Relaxed structures from a DFT study of Ti substituting for Si at the coincidence interface of Si-terminated CoSi2(111) with Ti(0001)

They can include metastable forms and reference structures, such as a clean host or a free molecule. Learned potentials proposed many of the starting structures, and made any amorphous part.

A periodic cell (Co35Si69Ti49), relaxed in r2SCAN with the first 33 atoms held:
153
Lattice="9.3964 3.255 0 -7.5171 6.51 0 0 0 24.5495" pbc="T T T"
Ti -2.582 3.976 19.993
Ti -0.262 5.551 19.993
Ti -2.786 6.772 19.993
Ti 3.938 2.813 20.149
Ti 2.344 4.962 20.149
Ti 5.002 5.268 20.149
Ti 0.181 2.94 20.342
Ti -5.064 4.898 20.342
Ti -0.746 8.461 20.342
Ti 1.876 1.006 20.948
Ti 7.598 4.386 20.948
Ti 1.81 7.652 20.948
Si 1.96 3.298 22.224
Si 5.571 3.313 22.224
Si 3.753 6.433 22.224
Si 0.003 0.008 22.316
Si -1.723 3.297 22.284
Si -3.803 6.368 22.284
Si -0.104 6.634 22.284
Co 3.776 2.086 22.809
Co -1.877 5.433 22.825
Co 1.795 5.466 22.809
Co 5.712 5.491 22.809
Co 0.103 2.148 22.915
Co -5.711 5.361 22.915
Co -0.022 8.79 22.915
Si -3.765 4.341 23.73
Si 0.013 4.343 23.73
Si 3.761 4.348 23.66
Si -1.878 7.614 23.73
Si 1.922 1.044 23.759
Si 7.541 4.407 23.759
Si 1.82 7.592 23.759
Si 3.768 2.171 0.639
Si -1.876 5.438 0.641
Si 1.871 5.438 0.639
Si 5.649 5.448 0.641
Si 0.027 2.186 0.686
Si -5.644 5.416 0.686
Si -0.011 8.711 0.686
Co -3.751 4.351 1.44
Co 0.003 4.36 1.44
Co 3.762 4.352 1.373
Co -1.881 7.604 1.442
Co 1.904 1.091 1.454
Co 7.517 4.373 1.453
Co 1.866 7.593 1.453
Si 0.003 0.012 2.214
Si -1.874 3.282 2.215
Si 1.889 3.272 2.202
Si 5.634 3.273 2.204
Si -3.746 6.514 2.221
Si -0.009 6.519 2.22
Si 3.76 6.515 2.204
Si -3.756 4.356 3.744
Si 0.007 4.367 3.743
Si 3.761 4.36 3.71
Si 7.525 4.364 3.749
Si -1.881 7.62 3.747
Si 1.887 1.103 3.751
Si 1.877 7.615 3.75
Co 0.007 0.021 4.509
Co -1.869 3.278 4.507
Co 1.887 3.276 4.501
Co 5.64 3.285 4.503
Co -3.755 6.524 4.52
Co -0.004 6.538 4.517
Co 3.757 6.522 4.502
Si 0.005 2.19 5.273
Si 3.765 2.191 5.263
Si -5.637 5.438 5.276
Si -1.875 5.443 5.283
Si 1.877 5.444 5.274
Si 5.643 5.453 5.273
Si 0.003 8.708 5.277
Si 0.004 0.024 6.805
Si -1.869 3.289 6.804
Si 1.889 3.277 6.807
Si 5.643 3.296 6.809
Si -3.752 6.535 6.819
Si -0.006 6.543 6.811
Si 3.748 6.536 6.805
Co -0.001 2.192 7.573
Co 3.78 2.19 7.584
Co -5.639 5.446 7.577
Co -1.868 5.447 7.588
Co 1.857 5.452 7.581
Co 5.646 5.487 7.578
Co 0.005 8.712 7.58
Si 3.761 4.384 8.308
Si 1.877 1.111 8.369
Si -0.012 4.348 8.381
Si -3.757 4.403 8.387
Si 7.508 4.364 8.362
Si -1.844 7.604 8.402
Si 1.882 7.628 8.366
Si -0.014 2.166 9.817
Si -5.647 5.504 9.848
Si 1.85 5.461 9.833
Si 5.633 5.487 9.829
Si 0.016 8.701 9.842
Ti 3.783 2.207 9.934
Si -1.875 5.473 9.856
Co -0.084 4.295 10.736
Co 7.518 4.34 10.701
Co -3.778 4.487 10.748
Co 3.763 4.452 10.65
Co 1.902 7.646 10.709
Co 1.832 1.129 10.751
Co -1.754 7.571 10.816
Si -2.09 3.231 11.332
Si 1.907 3.385 11.342
Si 3.793 6.573 11.28
Si -0.015 0.036 11.446
Si 5.634 3.33 11.389
Si 0.17 6.36 11.435
Si -3.712 6.65 11.484
Ti -0.129 2.42 12.518
Ti -0.019 8.505 12.632
Ti -1.83 5.368 12.746
Ti -5.551 5.485 12.734
Ti 3.822 4.305 13.218
Ti 2.303 1.673 13.277
Ti 5.432 6.636 13.348
Ti 2.168 6.845 13.26
Ti 6.907 4.484 13.374
Ti -2.587 8.19 13.386
Ti 0.969 4.594 13.505
Ti -0.191 0.206 14.19
Ti -3.255 6.086 15.149
Ti -1.857 3.636 15.16
Ti -0.519 6.107 15.249
Ti -0.922 8.75 15.429
Ti 0.648 2.822 15.456
Ti 2.77 5.434 15.538
Ti 4.129 7.678 15.455
Ti 3.378 2.804 15.571
Ti 5.491 4.698 15.556
Ti 1.579 7.85 15.824
Ti -5.711 7.071 15.861
Ti 8.378 4.004 16.458
Ti -2.769 7.978 17.433
Ti -3.797 3.294 17.509
Ti 0.887 4.838 17.457
Ti -1.928 5.365 17.655
Ti 3.756 4.396 17.891
Ti 0.002 7.494 17.943
Ti -1.105 2.694 18.008
Ti -4.646 6.064 18.006
Ti 1.841 2.191 18.15
Ti 6.409 3.732 18.159
Ti 2.783 7.035 18.2
Ti -7.494 6.514 18.995

A periodic cell (Co35Si69Ti49), relaxed in r2SCAN with the first 33 atoms held:
153
Lattice="9.3964 3.255 0 -7.5171 6.51 0 0 0 24.5495" pbc="T T T"
Ti -2.582 3.976 19.993
Ti -0.262 5.551 19.993
Ti -2.786 6.772 19.993
Ti 3.938 2.813 20.149
Ti 2.344 4.962 20.149
Ti 5.002 5.268 20.149
Ti 0.181 2.94 20.342
Ti -5.064 4.898 20.342
Ti -0.746 8.461 20.342
Ti 1.876 1.006 20.948
Ti 7.598 4.386 20.948
Ti 1.81 7.652 20.948
Si 1.96 3.298 22.224
Si 5.571 3.313 22.224
Si 3.753 6.433 22.224
Si 0.003 0.008 22.316
Si -1.723 3.297 22.284
Si -3.803 6.368 22.284
Si -0.104 6.634 22.284
Co 3.776 2.086 22.809
Co -1.877 5.433 22.825
Co 1.795 5.466 22.809
Co 5.712 5.491 22.809
Co 0.103 2.148 22.915
Co -5.711 5.361 22.915
Co -0.022 8.79 22.915
Si -3.765 4.341 23.73
Si 0.013 4.343 23.73
Si 3.761 4.348 23.66
Si -1.878 7.614 23.73
Si 1.922 1.044 23.759
Si 7.541 4.407 23.759
Si 1.82 7.592 23.759
Si 3.768 2.167 0.638
Si -1.876 5.433 0.639
Si 1.87 5.433 0.638
Si 5.648 5.443 0.638
Si 0.026 2.182 0.686
Si -5.643 5.411 0.686
Si -0.012 8.706 0.686
Co -3.749 4.345 1.44
Co 3.762 4.348 1.371
Co 0.001 4.355 1.44
Co -1.882 7.598 1.44
Co 1.903 1.087 1.45
Co 7.515 4.369 1.451
Co 1.866 7.587 1.451
Si 0.003 0.007 2.206
Si -1.875 3.274 2.215
Si 1.889 3.267 2.201
Si 5.633 3.267 2.201
Si -3.747 6.508 2.215
Si -0.009 6.514 2.216
Si 3.761 6.508 2.201
Si 1.883 1.094 3.745
Si -3.755 4.345 3.743
Si 3.761 4.35 3.707
Si 0.005 4.353 3.743
Si 7.519 4.351 3.745
Si -1.883 7.605 3.743
Si 1.879 7.604 3.746
Co 0.002 0.009 4.495
Co -1.871 3.261 4.512
Co 1.885 3.266 4.499
Co 5.636 3.266 4.498
Co -3.762 6.514 4.511
Co 0 6.524 4.512
Co 3.761 6.514 4.498
Si 0.009 2.173 5.27
Si 3.761 2.178 5.268
Si -5.644 5.429 5.27
Si -1.878 5.433 5.26
Si 1.881 5.432 5.268
Si 5.639 5.432 5.268
Si 0.002 8.696 5.269
Si 0.001 0.01 6.792
Si -1.871 3.27 6.809
Si 1.883 3.265 6.798
Si 5.637 3.267 6.799
Si -3.757 6.511 6.808
Si -0.007 6.523 6.809
Si 3.759 6.516 6.799
Co 0.011 2.169 7.569
Co 3.76 2.171 7.574
Co -5.652 5.43 7.569
Co -1.879 5.435 7.575
Co 1.871 5.438 7.574
Co 5.646 5.439 7.575
Co 0.005 8.704 7.568
Si 3.759 4.349 8.285
Si 1.886 1.088 8.37
Si 0.009 4.324 8.369
Si -3.785 4.354 8.37
Si 7.519 4.357 8.371
Si -1.861 7.625 8.369
Si 1.872 7.601 8.371
Si -0.005 2.156 9.826
Si 3.793 2.162 9.842
Si -5.654 5.45 9.826
Si 1.848 5.413 9.842
Si 5.636 5.473 9.843
Si 0.023 8.696 9.825
Ti -1.879 5.434 9.901
Co 3.759 4.35 10.566
Co 1.863 1.102 10.707
Co 7.518 4.331 10.709
Co 1.895 7.614 10.708
Co -0.031 4.248 10.777
Co -3.83 4.426 10.778
Co -1.777 7.628 10.776
Si 1.975 3.275 11.348
Si 5.58 3.343 11.348
Si 3.719 6.432 11.348
Si 0 0.01 11.388
Si -2.092 3.213 11.431
Si 0.151 6.36 11.427
Si -3.696 6.73 11.429
Ti -0.074 2.319 12.562
Ti -5.479 5.429 12.562
Ti -0.087 8.554 12.558
Ti -1.877 5.436 12.802
Ti 3.759 4.35 13.241
Ti 2.335 1.585 13.386
Ti 4.938 1.803 13.421
Ti 6.863 4.495 13.388
Ti 0.963 4.601 13.419
Ti 5.377 6.646 13.419
Ti 2.077 6.966 13.387
Ti -0.003 0.002 14.133
Ti -1.897 3.811 15.198
Ti -0.46 6.231 15.197
Ti -3.273 6.265 15.199
Ti 6.588 2.324 15.409
Ti 0.589 2.913 15.409
Ti 4.103 7.814 15.411
Ti 3.292 2.824 15.56
Ti 5.314 4.712 15.563
Ti 2.668 5.521 15.562
Ti 1.572 0.625 16.097
Ti 8.082 4.317 16.1
Ti 1.63 8.116 16.108
Ti -3.742 3.341 17.467
Ti 0.868 4.865 17.464
Ti -2.759 8.098 17.465
Ti -1.877 5.435 17.643
Ti 3.758 4.348 17.906
Ti -1.056 2.744 17.97
Ti -4.62 6.066 17.969
Ti 0.041 7.492 17.968
Ti 1.914 2.232 18.206
Ti 6.516 3.808 18.206
Ti 2.851 7.004 18.206
Ti 0.001 0.01 18.888

A periodic cell (Co35Si69Ti49), relaxed in r2SCAN with the first 33 atoms held:
153
Lattice="9.3964 3.255 0 -7.5171 6.51 0 0 0 24.5495" pbc="T T T"
Ti -2.582 3.976 19.993
Ti -0.262 5.551 19.993
Ti -2.786 6.772 19.993
Ti 3.938 2.813 20.149
Ti 2.344 4.962 20.149
Ti 5.002 5.268 20.149
Ti 0.181 2.94 20.342
Ti -5.064 4.898 20.342
Ti -0.746 8.461 20.342
Ti 1.876 1.006 20.948
Ti 7.598 4.386 20.948
Ti 1.81 7.652 20.948
Si 1.96 3.298 22.224
Si 5.571 3.313 22.224
Si 3.753 6.433 22.224
Si 0.003 0.008 22.316
Si -1.723 3.297 22.284
Si -3.803 6.368 22.284
Si -0.104 6.634 22.284
Co 3.776 2.086 22.809
Co -1.877 5.433 22.825
Co 1.795 5.466 22.809
Co 5.712 5.491 22.809
Co 0.103 2.148 22.915
Co -5.711 5.361 22.915
Co -0.022 8.79 22.915
Si -3.765 4.341 23.73
Si 0.013 4.343 23.73
Si 3.761 4.348 23.66
Si -1.878 7.614 23.73
Si 1.922 1.044 23.759
Si 7.541 4.407 23.759
Si 1.82 7.592 23.759
Si 3.766 2.166 0.638
Si -1.877 5.432 0.64
Si 1.869 5.432 0.638
Si 5.647 5.442 0.639
Si 0.026 2.18 0.684
Si -5.644 5.41 0.685
Si -0.013 8.706 0.685
Co -3.751 4.345 1.44
Co 3.761 4.346 1.37
Co 0 4.351 1.44
Co -1.884 7.598 1.44
Co 1.902 1.084 1.452
Co 7.515 4.368 1.453
Co 1.863 7.585 1.451
Si 0.001 0.004 2.208
Si -1.877 3.274 2.217
Si 1.888 3.264 2.199
Si 5.632 3.265 2.203
Si -3.747 6.507 2.218
Si -0.013 6.511 2.215
Si 3.759 6.507 2.199
Si 1.882 1.09 3.748
Si -3.76 4.346 3.742
Si 0.001 4.347 3.743
Si 3.763 4.347 3.705
Si 7.521 4.35 3.75
Si -1.886 7.604 3.743
Si 1.872 7.597 3.746
Co -1.88 3.262 4.516
Co 1.888 3.264 4.497
Co 5.639 3.268 4.501
Co -7.515 6.509 4.503
Co -3.765 6.513 4.514
Co -0.008 6.514 4.509
Co 3.754 6.511 4.492
Si 0.005 2.172 5.244
Si 3.763 2.176 5.269
Si -5.64 5.421 5.277
Si -1.886 5.43 5.279
Si 1.877 5.43 5.268
Si 5.63 5.432 5.272
Si -0.002 8.684 5.268
Si -1.882 3.268 6.814
Si 1.879 3.258 6.802
Si 5.644 3.269 6.803
Si -7.514 6.508 6.803
Si -3.763 6.514 6.807
Si -0.022 6.509 6.801
Si 3.744 6.516 6.795
Co -0.007 2.168 7.551
Co 3.778 2.167 7.574
Co -5.627 5.418 7.582
Co -1.9 5.437 7.586
Co 1.852 5.444 7.573
Co 5.623 5.452 7.581
Co 0 8.665 7.566
Si 3.739 4.347 8.279
Si 7.479 4.323 8.348
Si 1.895 1.084 8.357
Si -3.759 4.357 8.411
Si -0.023 4.354 8.367
Si -1.865 7.594 8.384
Si 1.89 7.609 8.378
Si 3.774 2.157 9.839
Si 1.847 5.431 9.835
Si -5.635 5.46 9.847
Si 0.038 8.679 9.816
Ti -0.038 2.148 9.868
Si -1.889 5.428 9.855
Si 5.636 5.46 9.853
Co 3.73 4.359 10.558
Co 1.89 1.094 10.746
Co 7.453 4.275 10.726
Co -1.78 7.571 10.743
Co 1.926 7.631 10.733
Co -0.083 4.311 10.763
Co -3.766 4.441 10.791
Si 1.889 3.311 11.325
Si 5.502 3.274 11.325
Si 3.783 6.452 11.34
Si -2.041 3.193 11.415
Si 0.157 6.382 11.368
Si -3.675 6.711 11.429
Si -0.013 0.03 11.504
Ti -0.163 8.49 12.504
Ti -5.423 5.426 12.607
Ti -1.837 5.467 12.737
Ti -0.151 2.299 12.816
Ti 3.719 4.405 13.217
Ti 2.319 1.61 13.281
Ti 6.791 4.394 13.301
Ti 2.076 6.979 13.335
Ti -3.876 3.393 13.443
Ti 0.92 4.655 13.399
Ti 4.897 1.808 13.467
Ti 1.813 9.482 14.195
Ti -1.737 3.929 15.188
Ti -3.139 6.28 15.242
Ti -0.329 6.374 15.166
Ti 6.612 2.411 15.445
Ti -5.224 4.613 15.423
Ti 3.286 2.938 15.524
Ti 0.681 2.993 15.506
Ti 5.252 4.767 15.587
Ti 2.596 5.689 15.554
Ti 1.809 0.698 15.864
Ti -1.408 1.298 15.86
Ti 1.736 8.524 16.462
Ti -3.637 3.391 17.427
Ti 0.925 4.871 17.497
Ti -2.763 8.138 17.46
Ti -1.789 5.433 17.661
Ti 3.693 4.306 17.889
Ti -1.048 2.712 18.021
Ti -4.601 6.027 17.952
Ti 0.099 7.479 18.009
Ti 1.922 2.158 18.211
Ti 6.579 3.764 18.154
Ti 2.97 6.953 18.155
Ti -0.008 0.032 18.992

A periodic cell (Co35Si69Ti49), relaxed in r2SCAN with the first 33 atoms held:
153
Lattice="9.3964 3.255 0 -7.5171 6.51 0 0 0 24.5495" pbc="T T T"
Ti -2.582 3.976 19.993
Ti -0.262 5.551 19.993
Ti -2.786 6.772 19.993
Ti 3.938 2.813 20.149
Ti 2.344 4.962 20.149
Ti 5.002 5.268 20.149
Ti 0.181 2.94 20.342
Ti -5.064 4.898 20.342
Ti -0.746 8.461 20.342
Ti 1.876 1.006 20.948
Ti 7.598 4.386 20.948
Ti 1.81 7.652 20.948
Si 1.96 3.298 22.224
Si 5.571 3.313 22.224
Si 3.753 6.433 22.224
Si 0.003 0.008 22.316
Si -1.723 3.297 22.284
Si -3.803 6.368 22.284
Si -0.104 6.634 22.284
Co 3.776 2.086 22.809
Co -1.877 5.433 22.825
Co 1.795 5.466 22.809
Co 5.712 5.491 22.809
Co 0.103 2.148 22.915
Co -5.711 5.361 22.915
Co -0.022 8.79 22.915
Si -3.765 4.341 23.73
Si 0.013 4.343 23.73
Si 3.761 4.348 23.66
Si -1.878 7.614 23.73
Si 1.922 1.044 23.759
Si 7.541 4.407 23.759
Si 1.82 7.592 23.759
Si 3.774 2.189 0.64
Si -1.869 5.456 0.64
Si 1.879 5.456 0.641
Si 5.654 5.467 0.642
Si 0.034 2.205 0.687
Si -5.635 5.436 0.686
Si -0.005 8.731 0.687
Co -3.742 4.375 1.439
Co 0.011 4.381 1.441
Co 3.77 4.372 1.375
Co -1.873 7.626 1.444
Co 1.911 1.115 1.455
Co 7.523 4.398 1.455
Co 1.874 7.617 1.454
Si 0.01 0.04 2.213
Si -1.865 3.31 2.217
Si 1.898 3.299 2.213
Si 5.643 3.298 2.213
Si -3.737 6.542 2.227
Si 0.001 6.545 2.222
Si 3.771 6.541 2.204
Si -3.729 4.413 3.738
Si 0.031 4.412 3.744
Si 3.778 4.405 3.711
Si 7.536 4.417 3.748
Si -1.858 7.675 3.748
Si 1.907 1.149 3.752
Si 1.903 7.663 3.752
Co 0.016 0.078 4.51
Co -1.85 3.335 4.511
Co 1.908 3.321 4.521
Co 5.657 3.34 4.521
Co -3.731 6.583 4.531
Co 0.021 6.586 4.521
Co 3.796 6.576 4.502
Si 0.033 2.242 5.294
Si 3.789 2.247 5.291
Si -5.621 5.5 5.256
Si -1.852 5.516 5.297
Si 1.913 5.502 5.26
Si 5.663 5.503 5.299
Si 0.02 8.758 5.282
Si -1.842 3.37 6.733
Si 0.013 0.108 6.797
Si 1.92 3.341 6.811
Si 5.666 3.373 6.812
Si -3.708 6.624 6.816
Si 0.031 6.611 6.807
Si 3.817 6.614 6.795
Co -0.012 2.282 7.633
Co 3.811 2.278 7.621
Co -1.841 5.51 7.637
Co -5.639 5.556 7.552
Co 1.957 5.55 7.562
Co 0.018 8.76 7.596
Co 5.724 5.561 7.652
Si 1.93 1.194 8.341
Si -3.836 4.529 8.304
Si 0.146 4.503 8.273
Si 3.802 4.451 8.335
Si 7.544 4.324 8.366
Si -1.831 7.714 8.409
Si 1.907 7.72 8.374
Ti -1.844 3.398 9.392
Si -5.623 5.572 9.835
Si 1.91 5.568 9.83
Si 0.176 2.142 9.878
Si 3.843 2.291 9.901
Si 5.537 5.457 9.923
Si -1.821 5.755 9.933
Si 0.045 8.825 9.885
Co 0.027 4.431 10.62
Co 1.952 1.179 10.705
Co 3.762 4.484 10.698
Co -3.734 4.559 10.667
Co 1.922 7.797 10.725
Co 7.503 4.472 10.829
Co -1.739 7.735 10.854
Si 1.934 3.387 11.306
Si 3.706 6.647 11.284
Si -3.67 6.779 11.44
Si 5.599 3.413 11.498
Si 0.219 6.453 11.451
Si 0.101 0.185 11.554
Ti -0.549 2.728 12.358
Ti 5.862 6.278 12.581
Ti 0.029 8.586 12.636
Ti -1.859 5.365 12.652
Ti -5.368 5.489 12.782
Ti 2.133 1.743 13.272
Ti 3.783 4.398 13.296
Ti 1.011 4.51 13.417
Ti 2.103 6.872 13.395
Ti -2.626 8.199 13.46
Ti 6.871 4.343 13.575
Ti -0.105 0.298 14.162
Ti -1.906 3.596 14.991
Ti -3.181 6.08 15.11
Ti 4.51 7.212 15.061
Ti -0.426 6.074 15.184
Ti -0.832 8.695 15.432
Ti 0.604 2.784 15.469
Ti 3.345 2.758 15.59
Ti 2.605 5.389 15.63
Ti 5.485 4.653 15.733
Ti -5.644 6.936 15.718
Ti 1.841 7.983 15.882
Ti 8.397 3.975 16.482
Ti -2.721 7.914 17.4
Ti 0.786 4.694 17.528
Ti -1.95 5.277 17.556
Ti 5.404 6.578 17.588
Ti 0.018 7.438 17.845
Ti 3.704 4.328 17.901
Ti -1.2 2.592 18.044
Ti -4.661 6.061 18.012
Ti 1.77 2.115 18.119
Ti 6.357 3.655 18.207
Ti 2.708 7.032 18.294
Ti 1.865 9.738 19.004

A periodic cell (Co35Si69Ti49), relaxed in r2SCAN with the first 33 atoms held:
153
Lattice="9.3964 3.255 0 -7.5171 6.51 0 0 0 24.5495" pbc="T T T"
Ti -2.582 3.976 19.993
Ti -0.262 5.551 19.993
Ti -2.786 6.772 19.993
Ti 3.938 2.813 20.149
Ti 2.344 4.962 20.149
Ti 5.002 5.268 20.149
Ti 0.181 2.94 20.342
Ti -5.064 4.898 20.342
Ti -0.746 8.461 20.342
Ti 1.876 1.006 20.948
Ti 7.598 4.386 20.948
Ti 1.81 7.652 20.948
Si 1.96 3.298 22.224
Si 5.571 3.313 22.224
Si 3.753 6.433 22.224
Si 0.003 0.008 22.316
Si -1.723 3.297 22.284
Si -3.803 6.368 22.284
Si -0.104 6.634 22.284
Co 3.776 2.086 22.809
Co -1.877 5.433 22.825
Co 1.795 5.466 22.809
Co 5.712 5.491 22.809
Co 0.103 2.148 22.915
Co -5.711 5.361 22.915
Co -0.022 8.79 22.915
Si -3.765 4.341 23.73
Si 0.013 4.343 23.73
Si 3.761 4.348 23.66
Si -1.878 7.614 23.73
Si 1.922 1.044 23.759
Si 7.541 4.407 23.759
Si 1.82 7.592 23.759
Si 3.771 2.174 0.636
Si -1.873 5.437 0.638
Si 1.872 5.438 0.636
Si 5.651 5.45 0.637
Si 0.032 2.187 0.682
Si -5.638 5.416 0.684
Si -0.009 8.714 0.682
Co 1.911 1.092 1.448
Co -3.746 4.353 1.44
Co 0.004 4.358 1.438
Co 3.763 4.355 1.367
Co 7.52 4.379 1.447
Co -1.876 7.604 1.436
Co 1.867 7.595 1.447
Si 0.008 0.016 2.192
Si -1.871 3.283 2.221
Si 1.894 3.273 2.2
Si 5.637 3.276 2.189
Si -3.739 6.516 2.219
Si -0.006 6.518 2.212
Si 3.762 6.517 2.196
Si 1.906 1.104 3.738
Si -3.74 4.356 3.739
Si 0.02 4.364 3.736
Si 3.769 4.365 3.698
Si 7.535 4.376 3.737
Si -1.874 7.618 3.736
Si 1.882 7.619 3.736
Co 0.019 0.032 4.479
Co -1.854 3.281 4.525
Co 1.901 3.269 4.499
Co 5.652 3.29 4.481
Co -3.743 6.522 4.522
Co 0.006 6.534 4.508
Co 3.758 6.536 4.492
Si 5.642 5.459 5.242
Si 0.005 8.706 5.248
Si 0.024 2.205 5.287
Si 3.786 2.194 5.256
Si -5.619 5.441 5.273
Si -1.862 5.447 5.285
Si 1.888 5.438 5.254
Si 0.026 0.04 6.696
Si -1.834 3.301 6.806
Si 1.912 3.261 6.789
Si 5.666 3.307 6.768
Si -3.735 6.514 6.8
Si -0.001 6.54 6.785
Si 3.747 6.546 6.782
Co 5.623 5.511 7.542
Co 0.038 2.174 7.633
Co 3.845 2.198 7.568
Co 1.856 5.402 7.563
Co -5.652 5.474 7.608
Co -1.854 5.454 7.613
Co 0.053 8.733 7.56
Si 7.42 4.446 8.247
Si 2.031 1.183 8.298
Si 3.775 4.38 8.283
Si 1.895 7.491 8.279
Si -3.721 4.388 8.377
Si -0.001 4.378 8.414
Si -1.854 7.599 8.351
Ti 0.025 0.054 9.322
Si 5.654 5.509 9.841
Si -0.132 8.57 9.759
Si 3.833 2.193 9.861
Si 0.029 2.421 9.943
Si -5.446 5.368 9.866
Si 1.847 5.443 9.878
Si -1.834 5.465 9.904
Co 3.774 4.37 10.565
Co 7.566 4.415 10.571
Co 1.934 7.619 10.621
Co 1.9 1.123 10.662
Co -3.711 4.427 10.804
Co -1.779 7.62 10.816
Co -0.031 4.405 10.899
Si 1.969 3.286 11.346
Si 3.775 6.488 11.342
Si 5.643 3.381 11.352
Si -3.682 6.665 11.393
Si -1.995 3.183 11.517
Si 0.141 6.564 11.708
Ti 0.654 9.147 12.042
Ti -5.734 5.68 12.469
Ti 0.034 2.053 12.71
Ti -1.918 5.419 12.777
Ti 3.884 4.392 13.171
Ti 2.703 1.616 13.334
Ti 0.976 4.597 13.333
Ti -1.814 8.269 13.342
Ti 6.796 4.467 13.438
Ti 5.37 6.72 13.405
Ti 2.209 7.021 13.424
Ti 1.601 9.534 14.277
Ti -0.213 6.39 15.067
Ti -1.728 3.942 15.197
Ti -2.993 6.563 15.2
Ti -5.09 4.811 15.298
Ti 3.642 2.833 15.448
Ti 0.883 3.064 15.431
Ti 2.745 5.671 15.507
Ti 5.401 4.906 15.676
Ti 1.715 0.768 15.82
Ti 6.643 2.414 15.771
Ti -1.244 1.314 16.029
Ti 1.888 8.442 16.446
Ti -3.623 3.539 17.434
Ti 0.973 4.935 17.492
Ti -1.753 5.564 17.623
Ti 4.809 1.75 17.689
Ti 3.705 4.308 17.833
Ti -1.001 2.901 17.947
Ti -4.621 6.093 17.906
Ti 0.191 7.53 18.07
Ti 1.925 2.211 18.168
Ti 3.03 6.899 18.183
Ti 6.671 3.923 18.252
Ti 0.04 0.064 18.965

A periodic cell (Co35Si69Ti49), relaxed in r2SCAN with the first 33 atoms held:
153
Lattice="9.3964 3.255 0 -7.5171 6.51 0 0 0 24.5495" pbc="T T T"
Ti -2.582 3.976 19.993
Ti -0.262 5.551 19.993
Ti -2.786 6.772 19.993
Ti 3.938 2.813 20.149
Ti 2.344 4.962 20.149
Ti 5.002 5.268 20.149
Ti 0.181 2.94 20.342
Ti -5.064 4.898 20.342
Ti -0.746 8.461 20.342
Ti 1.876 1.006 20.948
Ti 7.598 4.386 20.948
Ti 1.81 7.652 20.948
Si 1.96 3.298 22.224
Si 5.571 3.313 22.224
Si 3.753 6.433 22.224
Si 0.003 0.008 22.316
Si -1.723 3.297 22.284
Si -3.803 6.368 22.284
Si -0.104 6.634 22.284
Co 3.776 2.086 22.809
Co -1.877 5.433 22.825
Co 1.795 5.466 22.809
Co 5.712 5.491 22.809
Co 0.103 2.148 22.915
Co -5.711 5.361 22.915
Co -0.022 8.79 22.915
Si -3.765 4.341 23.73
Si 0.013 4.343 23.73
Si 3.761 4.348 23.66
Si -1.878 7.614 23.73
Si 1.922 1.044 23.759
Si 7.541 4.407 23.759
Si 1.82 7.592 23.759
Si 3.765 2.163 0.635
Si -1.877 5.429 0.638
Si 1.868 5.431 0.636
Si 5.647 5.438 0.638
Si 0.026 2.178 0.684
Si -5.643 5.406 0.684
Si -0.012 8.704 0.684
Co 1.902 1.08 1.448
Co -3.749 4.339 1.437
Co -0.001 4.35 1.437
Co 3.759 4.342 1.367
Co -1.883 7.596 1.433
Co 1.865 7.584 1.449
Co 7.516 4.366 1.451
Si 0.002 0.002 2.21
Si -1.875 3.269 2.222
Si 1.886 3.26 2.194
Si 5.632 3.264 2.196
Si -3.746 6.502 2.207
Si -0.013 6.509 2.208
Si 3.759 6.503 2.195
Si 1.885 1.077 3.741
Si -3.754 4.329 3.737
Si -0.004 4.343 3.738
Si 3.759 4.341 3.699
Si 7.524 4.346 3.746
Si -1.885 7.602 3.732
Si 1.877 7.598 3.742
Co 0.004 0.001 4.505
Co -1.876 3.251 4.525
Co 1.88 3.251 4.487
Co 5.639 3.267 4.491
Co -3.754 6.492 4.497
Co -0.009 6.52 4.498
Co 3.759 6.503 4.491
Si 3.762 2.161 5.226
Si 1.87 5.42 5.235
Si 0.004 2.165 5.277
Si -5.637 5.417 5.264
Si -1.876 5.42 5.278
Si 5.635 5.426 5.28
Si 0 8.687 5.263
Si 1.868 3.233 6.783
Si -1.876 3.251 6.815
Si 5.649 3.261 6.785
Si -7.509 6.509 6.799
Si -3.749 6.472 6.785
Si -0.025 6.52 6.787
Si 3.746 6.511 6.782
Co 3.776 2.118 7.509
Co 1.832 5.426 7.523
Co -0.003 2.161 7.589
Co -5.63 5.412 7.57
Co -1.874 5.414 7.593
Co 5.628 5.442 7.607
Co 0.002 8.689 7.566
Si 3.718 4.306 8.16
Si 1.881 7.59 8.339
Si 1.877 1.081 8.354
Si -0.013 4.313 8.396
Si 7.518 4.342 8.378
Si -3.749 4.367 8.402
Si -1.846 7.578 8.36
Si 3.831 2.12 9.755
Si -5.626 5.416 9.811
Si 1.862 5.435 9.777
Si 0.045 8.691 9.8
Si -0.005 2.145 9.886
Si -1.865 5.425 9.859
Si 5.72 5.515 9.865
Co 3.801 4.366 10.371
Co 1.878 1.073 10.695
Co 7.508 4.314 10.73
Co -1.753 7.564 10.727
Co 1.928 7.617 10.68
Co -0.051 4.248 10.784
Co -3.749 4.471 10.806
Si 5.507 3.318 11.285
Si 3.79 6.393 11.311
Si 0 0.016 11.421
Ti 2.083 3.291 11.38
Si 0.19 6.329 11.356
Si -2.029 3.216 11.467
Si -3.694 6.798 11.457
Ti -0.139 8.489 12.447
Ti -5.464 5.409 12.521
Ti -1.862 5.523 12.736
Ti -0.163 2.215 12.825
Ti 6.753 4.424 13.303
Ti 3.765 4.509 13.305
Ti 2.054 6.911 13.285
Ti 4.901 1.924 13.4
Ti 2.31 1.508 13.486
Ti -3.889 3.431 13.464
Ti 0.866 4.609 13.5
Ti 1.807 9.419 14.186
Ti -1.761 3.967 15.174
Ti -3.193 6.393 15.248
Ti -0.355 6.399 15.168
Ti 6.573 2.428 15.427
Ti -5.259 4.674 15.38
Ti 3.282 2.91 15.559
Ti 0.646 3.011 15.568
Ti 5.254 4.791 15.624
Ti 2.595 5.714 15.579
Ti -1.43 1.284 15.849
Ti 1.601 0.694 16.029
Ti 1.668 8.464 16.447
Ti -3.659 3.441 17.427
Ti 4.776 1.672 17.509
Ti 0.915 4.929 17.491
Ti -1.8 5.457 17.648
Ti 3.681 4.32 17.898
Ti -4.609 6.06 17.944
Ti -1.042 2.728 17.997
Ti 0.08 7.496 18.017
Ti 1.935 2.209 18.244
Ti 6.592 3.792 18.167
Ti 2.97 6.979 18.16
Ti 0.003 0.046 18.971
